Within r2SCAN, against HSE06's band edges, Cu substituting for Ti (Cu_{Ti}) in hexagonal O8 Ti3 Zn2 (P63mc, hexagonal) is found to have a defect's donor level, below the conduction-band bottom of 3.31 eV, a defect's acceptor level, above the valence-band top of 1.04 eV and a defect's deepest level, from the nearer band edge of 1.93 eV.
Within r2SCAN, against HSE06's band edges, interstitial F in Ca3Ga2Ge3O12 (Ia-3d) is found to have a defect's donor level, below the conduction-band bottom of 3.06 eV, a defect's deepest level, from the nearer band edge of 2.06 eV and a defect's acceptor level, above the valence-band top of 2.06 eV.
A Cd self-interstitial (Cd_{i}) in monoclinic Cd1 Cu2 Ge1 S3 Se1 (Cm, monoclinic) was studied in r2SCAN, against HSE06's band edges, where its defect's donor level, below the conduction-band bottom equals 0.61 eV and its defect's deepest level, from the nearer band edge equals 0.61 eV.
Ni on Al's site in Cu2InAlSeS3 (P1) was studied in r2SCAN, against HSE06's band edges, where its defect's donor level, below the conduction-band bottom equals 1.66 eV, its defect's acceptor level, above the valence-band top equals 1.07 eV and its defect's deepest level, from the nearer band edge equals 0.80 eV.